Simulation summary

* Ba3NiRu2O9 in P63/mmc: r2SCAN+U rms vibrational amplitude of barium along a single axis at T = 0 K 0.036 Å, rms vibrational amplitude of nickel along a single axis at T = 0 K 0.039 Å, rms vibrational amplitude of ruthenium along a single axis at T = 0 K 0.031 Å, rms vibrational amplitude of oxygen along a single axis at T = 0 K 0.059 Å
* Ir1 O6 Sn1 Sr1 in P-31c: r2SCAN rms vibrational amplitude of strontium along a single axis at T = 0 K 0.042 Å, rms vibrational amplitude of tin along a single axis at T = 0 K 0.033 Å, rms vibrational amplitude of iridium along a single axis at T = 0 K 0.028 Å, rms vibrational amplitude of oxygen along a single axis at T = 0 K 0.057 Å
* KPrTe4 in P4/nbm: r2SCAN+rVV10 rms vibrational amplitude of potassium along a single axis at T = 0 K 0.067 Å, rms vibrational amplitude of praseodymium along a single axis at T = 0 K 0.038 Å, rms vibrational amplitude of tellurium along a single axis at T = 0 K 0.042 Å
* thallium tetrafluoroaluminate in C2/c: r2SCAN rms vibrational amplitude of thallium along a single axis at T = 0 K 0.046 Å, rms vibrational amplitude of aluminum along a single axis at T = 0 K 0.044 Å, rms vibrational amplitude of fluorine along a single axis at T = 0 K 0.064 Å
* In2 O6 V1 Zn1 in P1: r2SCAN+U rms vibrational amplitude of zinc along a single axis at T = 0 K 0.043 Å, rms vibrational amplitude of indium along a single axis at T = 0 K 0.033 Å, rms vibrational amplitude of vanadium along a single axis at T = 0 K 0.037 Å, rms vibrational amplitude of oxygen along a single axis at T = 0 K 0.055 Å
* LaFeGe3 in I4mm: r2SCAN rms vibrational amplitude of lanthanum along a single axis at T = 0 K 0.036 Å, rms vibrational amplitude of iron along a single axis at T = 0 K 0.040 Å, rms vibrational amplitude of germanium along a single axis at T = 0 K 0.043 Å
* B6 O12 S1 Zn4 in I-43m: r2SCAN rms vibrational amplitude of zinc along a single axis at T = 0 K 0.040 Å, rms vibrational amplitude of boron along a single axis at T = 0 K 0.048 Å, rms vibrational amplitude of oxygen along a single axis at T = 0 K 0.049 Å, rms vibrational amplitude of sulfur along a single axis at T = 0 K 0.046 Å
* Al1 O6 Y3 in Cmc21: r2SCAN rms vibrational amplitude of yttrium along a single axis at T = 0 K 0.034 Å, rms vibrational amplitude of aluminum along a single axis at T = 0 K 0.043 Å, rms vibrational amplitude of oxygen along a single axis at T = 0 K 0.054 Å
* barium indate in C2/m: r2SCAN rms vibrational amplitude of barium along a single axis at T = 0 K 0.039 Å, rms vibrational amplitude of indium along a single axis at T = 0 K 0.034 Å, rms vibrational amplitude of oxygen along a single axis at T = 0 K 0.063 Å
* Ca2MoF8 in C2/m: r2SCAN+U rms vibrational amplitude of calcium along a single axis at T = 0 K 0.049 Å, rms vibrational amplitude of molybdenum along a single axis at T = 0 K 0.035 Å, rms vibrational amplitude of fluorine along a single axis at T = 0 K 0.063 Å
* Bi1 K3 O4 in P-1: r2SCAN rms vibrational amplitude of potassium along a single axis at T = 0 K 0.061 Å, rms vibrational amplitude of bismuth along a single axis at T = 0 K 0.032 Å, rms vibrational amplitude of oxygen along a single axis at T = 0 K 0.069 Å
* F5 O1 Sn2 in C2/m: r2SCAN rms vibrational amplitude of tin along a single axis at T = 0 K 0.036 Å, rms vibrational amplitude of oxygen along a single axis at T = 0 K 0.056 Å, rms vibrational amplitude of fluorine along a single axis at T = 0 K 0.070 Å